* gas-phase dissociation SiF3(O2CH)⁻ → SiF2(O2CH)⁻ (rearranged) + F: ωB97M-V//ωB97X-D3(BJ) (remark: not checked against measurements) reaction energy for dissociation at 0 K 4.62 eV
* gas-phase dissociation HfMeF⁻ → HfF⁻ + CH3: ωB97M-V//ωB97X-D3(BJ) (remark: not checked against measurements) reaction energy for dissociation at 0 K 3.44 eV
* the gas-phase dissociation MoMeF5⁺ (rearranged) → MoMeF4 + F⁺: ωB97M-V//ωB97X-D3(BJ) (remark: not checked against measurements) reaction energy for dissociation at 0 K 12.18 eV
* reaction MoF5⁺(g) → MoF4⁺(g) + F(g): ωB97M-V//ωB97X-D3(BJ) (remark: not checked against measurements) reaction energy for dissociation at 0 K 3.28 eV
* gas-phase dissociation Ta(allyl)Cl4⁺ (rearranged) → Ta(allyl)Cl3 + Cl⁺: ωB97M-V//ωB97X-D3(BJ) (remark: not checked against measurements) reaction energy for dissociation at 0 K 7.87 eV
* gas-phase dissociation HfCp2Me⁺ → HfCpMe + Cp⁺: ωB97M-V//ωB97X-D3(BJ) (remark: not checked against measurements; spin-contaminated) reaction energy for dissociation at 0 K 7.44 eV
* gas-phase dissociation TaCl2(OMe)⁺ → TaCl2 + OCH3⁺ (rearranged): ωB97M-V//ωB97X-D3(BJ) (remark: not checked against measurements; a ground state's spin is unsure) reaction energy for dissociation at 0 K 5.33 eV
* the gas-phase dissociation TiOI2⁻ → TiI2⁻ + O: ωB97M-V//ωB97X-D3(BJ) (remark: not checked against measurements; unsure, as CCSD(T) disagrees; a ground state's spin is unsure) reaction energy for dissociation at 0 K 7.50 eV
* removal of one neutral hydrogen atom from gaseous As(O)H2⁻ to leave As(O)H⁻: ωB97M-V//ωB97X-D3(BJ) (remark: not checked against measurements) reaction energy for dissociation at 0 K 2.54 eV
* gas-phase reaction RhH(PF3)4⁻ → RhH(PF3)3 + PF3⁻: ωB97M-V//ωB97X-D3(BJ) (remark: not checked against measurements) reaction energy for dissociation at 0 K 2.67 eV
* the gas-phase dissociation SiCpMe3⁺ → SiCpMe2 + CH3⁺: ωB97M-V//ωB97X-D3(BJ) (remark: not checked against measurements) reaction energy for dissociation at 0 K 6.02 eV
* the gas-phase dissociation Nb(NtBu)Br3⁻ → NbBr3 + NtBu⁻: ωB97M-V//ωB97X-D3(BJ) (remark: not checked against measurements; the double hybrid and the other functionals disagree) reaction energy for dissociation at 0 K 7.21 eV
* gas-phase dissociation ZnCl(Me-amd)⁺ → ZnCl⁺ + Me-amd, Me-amd: N,N'-dimethylacetamidinato: ωB97M-V//ωB97X-D3(BJ) (remark: not checked against measurements) reaction energy for dissociation at 0 K 4.75 eV
* gas-phase elimination of an atomic fluorine anion from TiF2(OH)⁻ to leave TiF(OH): ωB97M-V//ωB97X-D3(BJ) (remark: not checked against measurements) reaction energy for dissociation at 0 K 3.69 eV
* gas-phase dissociation Sn(iPr)⁺ → Sn + iPr⁺: ωB97M-V//ωB97X-D3(BJ) (remark: not checked against measurements; an atom's spin-orbit lowering may be too small) reaction energy for dissociation at 0 K 2.54 eV
* gas-phase cleavage of Rh(C2H4)(CO)⁺ into Rh(CO) and C2H4 with charge retention on C2H4: ωB97M-V//ωB97X-D3(BJ) (remark: not checked against measurements; unsure, as CCSD(T) disagrees; a ground state's spin is unsure) reaction energy for dissociation at 0 K 4.20 eV
* gas-phase reaction GeCl(NH2)3⁻ → GeCl(NH2)2 + NH2⁻: ωB97M-V//ωB97X-D3(BJ) (remark: not checked against measurements) reaction energy for dissociation at 0 K 3.10 eV
* gas-phase dissociation CF2=CH⁻ → CF2C⁻ + H, parent molecule: 2,2-difluorovinyl radical: ωB97M-V//ωB97X-D3(BJ) (remark: not checked against measurements) reaction energy for dissociation at 0 K 3.99 eV
* breakup of the free AlI⁺ molecular ion into atomic aluminum and I⁺: ωB97M-V//ωB97X-D3(BJ) (remark: not checked against measurements) reaction energy for dissociation at 0 K 5.25 eV
* gas-phase dissociation WF6(NHMe2)⁺ (in loosely held pieces) → WF5(NHMe2) + F⁺: ωB97M-V//ωB97X-D3(BJ) (remark: not checked against measurements) reaction energy for dissociation at 0 K 12.64 eV
* removal of one neutral sulfur atom from gaseous WSF2⁻ to leave WF2⁻: ωB97M-V//ωB97X-D3(BJ) (remark: not checked against measurements; a ground state's spin is unsure) reaction energy for dissociation at 0 K 5.87 eV
* the gas-phase dissociation ZrOCl2⁻ → ZrCl2 + O⁻: ωB97M-V//ωB97X-D3(BJ) (remark: not checked against measurements) reaction energy for dissociation at 0 K 8.09 eV
* the gas-phase dissociation Sn(allyl)Cl3⁻ (in loosely held pieces) → SnCl3⁻ + allyl: ωB97M-V//ωB97X-D3(BJ) (remark: not checked against measurements) reaction energy for dissociation at 0 K 0.17 eV
* loss of neutral NSi2H6 from BCl2(NSi2H6)⁻ to form BCl2⁻ in the gas phase: ωB97M-V//ωB97X-D3(BJ) (remark: not checked against measurements; the ion is at best metastable) reaction energy for dissociation at 0 K 4.41 eV
* gas-phase dissociation SiMe3(NC4H8)⁺ → SiMe3⁺ + NC4H8, ligand: pyrrolidino: ωB97M-V//ωB97X-D3(BJ) (remark: not checked against measurements) reaction energy for dissociation at 0 K 2.91 eV
* Mn(CO)5 + Cl⁺ dissociation channel of isolated MnCl(CO)5⁺: ωB97M-V//ωB97X-D3(BJ) (remark: not checked against measurements; far from the other functionals; the double hybrid and the other functionals disagree; a ground state's spin is unsure) reaction energy for dissociation at 0 K 8.14 eV
* gas-phase dissociation SnF4(NMe3)⁻ → SnF3(NMe3) + F⁻: ωB97M-V//ωB97X-D3(BJ) (remark: not checked against measurements) reaction energy for dissociation at 0 K 2.88 eV
* gas-phase dissociation P(vinyl)⁻ (rearranged) → P⁻ + C2H3: ωB97M-V//ωB97X-D3(BJ) (remark: not checked against measurements) reaction energy for dissociation at 0 K 3.67 eV
* IrO3 + O⁺ dissociation channel of isolated IrO4⁺: ωB97M-V//ωB97X-D3(BJ) (remark: not checked against measurements; unsure, as CCSD(T) disagrees; the double hybrid and the other functionals disagree) reaction energy for dissociation at 0 K 5.40 eV
* gas-phase elimination of an atomic fluorine anion from ScF3⁻ to leave ScF2: ωB97M-V//ωB97X-D3(BJ) (remark: not checked against measurements) reaction energy for dissociation at 0 K 4.37 eV
* gas-phase dissociation Te(NMe2)(OH)⁻ → Te(OH) + NMe2⁻: ωB97M-V//ωB97X-D3(BJ) (remark: not checked against measurements) reaction energy for dissociation at 0 K 2.11 eV
* the gas-phase dissociation CF3CHO⁺ → CF2CHO⁺ + F, parent molecule: trifluoroacetaldehyde: ωB97M-V//ωB97X-D3(BJ) (remark: not checked against measurements) reaction energy for dissociation at 0 K 2.95 eV